BiCuAu5 (P4/mmm), Ge substitutional on Bi, 1 in every 4 substituted by r²SCAN+SOC => density of states within about 0.4 eV of the Fermi level 0.348 states/eV per atom
WNbS4 (P1) by GFN1-xTB (tight binding) => density of states within about 0.4 eV of the Fermi level 0.698 states/eV per atom
1T-vanadium disulfide, Sn substitutional on S, 1 in every 18 substituted by r²SCAN+D3(BJ) => density of states within about 0.4 eV of the Fermi level 0.418 states/eV per atom, spin polarisation near the Fermi level 81.39 %, net spin moment of the cell 12.99 μB, largest spin moment on one atom 1.438 μB
Ga4InPd3La2 (C222), Al substitutional on Ga (site 1 of 3), 1 in every 12 substituted by PBEsol => density of states within about 0.4 eV of the Fermi level 0.593 states/eV per atom
Pd3Ir (I4/mmm), neutral Ir monovacancy, periodic cell with 32 atoms by PBEsol => density of states within about 0.4 eV of the Fermi level 1.447 states/eV per atom
Au5Pd5Sc2 (C2/m) by TM => density of states within about 0.4 eV of the Fermi level 0.325 states/eV per atom
Sn2SiGeTe6 (P31m) by LDA => density of states within about 0.4 eV of the Fermi level 0.354 states/eV per atom
BiSb2Te4 (R-3m), neutral Te monovacancy (6-fold site), periodic cell with 28 atoms by rVV10 => density of states within about 0.4 eV of the Fermi level 0.277 states/eV per atom
AlGa2Pt4Y (R-3m) by PBEsol => density of states within about 0.4 eV of the Fermi level 0.291 states/eV per atom
Mn5Si3-type Zr5Si3 (P63/mcm), Cr substituting for Zr (8-fold site), 1 in 20 by r²SCAN+rVV10 => density of states within about 0.4 eV of the Fermi level 0.522 states/eV per atom
SnIrRuTi (I-4m2), Zn substitutional on Sn, 1 in every 8 substituted by r²SCAN+SOC => density of states within about 0.4 eV of the Fermi level 0.364 states/eV per atom
GaZn2CuSe4 (R3m), neutral Zn monovacancy (site 1 of 2), periodic cell with 32 atoms by r²SCAN (remark: doubtful: the average over energy may be far from the value at the Fermi level itself, and can even change the other way) => density of states within about 0.4 eV of the Fermi level 0.208 states/eV per atom